DFT-PBEsol run on AuCuZn2 intermetallic (Pmmn, orthorhombic), Cu-site Co, 1 in 8 finished: electronic DOS in a window of about ±0.4 eV centered on the Fermi energy = 0.319 states/eV per atom, spin polarization near the Fermi level = -7.07 %, cell spin magnetic moment = 0.705 Bohr magnetons, largest atomic spin magnetic moment = 0.754 Bohr magnetons
DFT-HSE06 run on V8Al4CN3 (P-3m1) finished: electronic DOS in a window of about ±0.4 eV centered on the Fermi energy = 0.442 states/eV per atom, G_VRH = 136.6 GPa, Young's modulus (Voigt–Reuss–Hill average) = 333.3 GPa, elastic constant C11 = 354.0 GPa, elastic constant C12 = 64.57 GPa, elastic constant C13 = 152.6 GPa
DFT-HSE06 run on hafnium nickel silicide (HfNi6Si6) (P6/mmm, hexagonal) finished: electronic DOS in a window of about ±0.4 eV centered on the Fermi energy = 0.328 states/eV per atom
optB88-vdW run on Nb2Hf2CN3 (P4/mmm, tetragonal), neutral antisite Nb on the Hf sublattice (next to 2 C and 4 N), 32-atom cell finished: electronic DOS in a window of about ±0.4 eV centered on the Fermi energy = 0.399 states/eV per atom
DFT-HSE06 run on HfZr7N8 (C2/m) finished: electronic DOS in a window of about ±0.4 eV centered on the Fermi energy = 0.286 states/eV per atom
r2SCAN+rVV10 run on iron cobalt germanide (Fe2CoGe) (F-43m, cubic), Ge-site Mo, 25% Mo finished: electronic DOS in a window of about ±0.4 eV centered on the Fermi energy = 0.495 states/eV per atom, spin polarization near the Fermi level = 5.32 %, cell spin magnetic moment = 22.09 Bohr magnetons, largest atomic spin magnetic moment = 2.962 Bohr magnetons
r2SCAN+rVV10 run on Nb4GeSe8 (P-1, triclinic), neutral vacancy on the Nb sublattice (site 1 of 2), 26-atom cell finished: electronic DOS in a window of about ±0.4 eV centered on the Fermi energy = 0.351 states/eV per atom
GAM run on palladium selenide (Pd5Se4) (P21/c, monoclinic) finished: electronic DOS in a window of about ±0.4 eV centered on the Fermi energy = 0.483 states/eV per atom
DFT-PBEsol run on beta1-trinickel silicide, Ni-site Zn, 1 in 24 finished: electronic DOS in a window of about ±0.4 eV centered on the Fermi energy = 0.474 states/eV per atom
r2SCAN+SOC run on MoPt2Si3 (Pmc21), In substituting for Si (next to 1 Mo, 5 Pt and 2 Si), 1 in 12 finished: electronic DOS in a window of about ±0.4 eV centered on the Fermi energy = 0.202 states/eV per atom
BEEF-vdW run on V6WGe (Amm2) finished: electronic DOS in a window of about ±0.4 eV centered on the Fermi energy = 1.046 states/eV per atom
DFT-PBEsol run on bcc tantalum, Mg at a substitutional site, 1 in 32 finished: electronic DOS in a window of about ±0.4 eV centered on the Fermi energy = 1.234 states/eV per atom
rev-vdW-DF2+U run on niobium molybdenum oxide (NbMoO4) (I-4m2, tetragonal) finished: electronic DOS in a window of about ±0.4 eV centered on the Fermi energy = 0.278 states/eV per atom
DFT (LDA) run on MgAgBi intermetallic (P4/nmm, tetragonal), Bi-site Se, 1 in 8 finished: electronic DOS in a window of about ±0.4 eV centered on the Fermi energy = 0.279 states/eV per atom
DFT-r2SCAN run on magnesium platinum phosphide (MgPtP) (Pmc21, orthorhombic), P-site B (site 1 of 2), 1 in 8 finished: electronic DOS in a window of about ±0.4 eV centered on the Fermi energy = 0.207 states/eV per atom
DFT-HSE06 run on calcium platinum palladium boride (CaPt3PdB) (P6/mmm, hexagonal), Pd-site Cu, 1 in 6 finished: electronic DOS in a window of about ±0.4 eV centered on the Fermi energy = 0.316 states/eV per atom
DFT (LDA) run on PdAg3 (P63/mmc), neutral Ag-on-Pd antisite, 24-atom cell finished: electronic DOS in a window of about ±0.4 eV centered on the Fermi energy = 0.260 states/eV per atom
DFT-HSE06 run on strontium ruthenium platinum germanide (Sr2RuPt3Ge4) (P-4m2, tetragonal), neutral Pt self-interstitial, 30-atom cell finished: electronic DOS in a window of about ±0.4 eV centered on the Fermi energy = 0.291 states/eV per atom
DFT-r2SCAN run on tetragonal IrV, vanadium-site Ta, 1 in 16 finished: electronic DOS in a window of about ±0.4 eV centered on the Fermi energy = 0.974 states/eV per atom
DFT-r2SCAN run on ZrPd6Au2 (C2/m), neutral Pd vacancy (next to 3 Au and 9 Pd), 36-atom cell finished: electronic DOS in a window of about ±0.4 eV centered on the Fermi energy = 0.501 states/eV per atom
DFT-HSE06 run on Na2Co2Ca3BaN2 (Fmmm, orthorhombic) finished: electronic DOS in a window of about ±0.4 eV centered on the Fermi energy = 0.433 states/eV per atom, mixing energy relative to Ba2CoNaN and Ca2CoNaN in the P4/mmm structure = 36.29 meV per atom
DFT-r2SCAN run on Sc4Pt2PdAg intermetallic (R-3m, rhombohedral), Sc-site Zr (8-fold site), 1 in 16 finished: electronic DOS in a window of about ±0.4 eV centered on the Fermi energy = 0.665 states/eV per atom
DFT-HSE06 run on titanium chromium nitride (Ti5CrN6) (C2/m, monoclinic) (remark: not the ground state) finished: electronic DOS in a window of about ±0.4 eV centered on the Fermi energy = 0.269 states/eV per atom, spin polarization near the Fermi level = -9.11 %, largest atomic spin magnetic moment = 2.423 Bohr magnetons
BEEF-vdW run on V4PS8 (F-43m, cubic), vanadium-site In, 1 in 8 finished: electronic DOS in a window of about ±0.4 eV centered on the Fermi energy = 0.531 states/eV per atom, spin polarization near the Fermi level = -3.35 %, largest atomic spin magnetic moment = 0.507 Bohr magnetons
DFT-PBEsol run on alpha-dicobalt silicide, Si-site Au, 1 in 8 finished: electronic DOS in a window of about ±0.4 eV centered on the Fermi energy = 1.099 states/eV per atom, spin polarization near the Fermi level = -19.67 %, cell spin magnetic moment = 7.85 Bohr magnetons, largest atomic spin magnetic moment = 0.932 Bohr magnetons
DFT-HSE06 run on Sc2AgGa (Fm-3m), neutral Ga-on-Ag antisite, 32-atom cell finished: electronic DOS in a window of about ±0.4 eV centered on the Fermi energy = 0.496 states/eV per atom
DFT-r2SCAN run on Ni12AlAs3 (P4/mmm), Co substituting for Ni (site 3 of 5), 4.17% Co finished: electronic DOS in a window of about ±0.4 eV centered on the Fermi energy = 0.759 states/eV per atom
r2SCAN+D3(BJ)-ATM+SOC run on Ge3C2 (Imm2, orthorhombic), neutral H interstitial, 30-atom cell finished: electronic DOS in a window of about ±0.4 eV centered on the Fermi energy = 0.077 states/eV per atom
BLYP run on barium magnesium aluminum germanide (Ba2MgAl3Ge4) (P-4m2, tetragonal) finished: electronic DOS in a window of about ±0.4 eV centered on the Fermi energy = 0.284 states/eV per atom
HSEsol run on Ge5Si2C9 (Pm) finished: electronic DOS in a window of about ±0.4 eV centered on the Fermi energy = 0.070 states/eV per atom
r2SCAN+SOC run on Mg3IrZn8 (Cm), neutral Zn vacancy (site 2 of 4), 36-atom cell finished: electronic DOS in a window of about ±0.4 eV centered on the Fermi energy = 0.203 states/eV per atom
r2SCAN+D3(BJ)-ATM run on magnesium ruthenium arsenide (MgRuAs) (Pnma, orthorhombic) finished: electronic DOS in a window of about ±0.4 eV centered on the Fermi energy = 0.418 states/eV per atom